Computed values

1. InGaAsN (Pmc2_1): PET-MAD-S 1.6 (machine-learned potential) formation enthalpy -0.27 eV/atom
2. (11-20)-oriented WC-type NbN surface, film 4.4 angstroms in thickness: PET-OMat-S (machine-learned potential) surface formation energy 2.65 J/m^2